Simulation summary

At the RPBE level, a single Zr atom adsorbed at an A-type, square-microfaceted step of Pd(111) (remark: the same calculation in r2SCAN+rVV10 missed its lab check on barriers; the adatom is metastable, as it's lower once it enters or rearranges the surface; the slab's magnetism may be an artefact) shows a diffusion barrier for hops on the terrace above the step of 0.063 eV, a migration barrier along the step bottom, by hopping of 0.555 eV, a step-descent barrier by hopping, from the upper step edge of 1.272 eV, an ES barrier for descent by hopping, E_saddle(step) − E_saddle(terrace) of 1.209 eV, a descent saddle-point energy for the exchange mechanism, relative to the upper-edge adsorption site of 0.198 eV and a ΔEES for the exchange mechanism, ETS(descent) − ETS(terrace) of 0.135 eV.

At the RPBE level, an individual Mg adatom at the Au(111) B-step with triangular microfacets (remark: the same calculation in r2SCAN+rVV10 missed its lab check on barriers) shows a diffusion barrier for hops on the terrace above the step of 0.099 eV, a migration barrier along the step bottom, by hopping of 0.165 eV, a step-descent barrier by hopping, from the upper step edge of 0.258 eV, an ES barrier for descent by hopping, E_saddle(step) − E_saddle(terrace) of 0.196 eV, a descent saddle-point energy for the exchange mechanism, relative to the upper-edge adsorption site of 0.017 eV and a ΔEES for the exchange mechanism, ETS(descent) − ETS(terrace) of -0.046 eV.

At the RPBE level, a single Pd atom adsorbed at an A-type, square-microfaceted step of Ru(0001) (remark: the same calculation in r2SCAN+rVV10 missed its lab check on barriers) shows a diffusion barrier for hops on the terrace above the step of 0.155 eV, a migration barrier along the step bottom, by hopping of 0.477 eV, a step-descent barrier by hopping, from the upper step edge of 0.572 eV, an ES barrier for descent by hopping, E_saddle(step) − E_saddle(terrace) of 0.343 eV, a descent saddle-point energy for the exchange mechanism, relative to the upper-edge adsorption site of 0.992 eV and a ΔEES for the exchange mechanism, ETS(descent) − ETS(terrace) of 0.764 eV.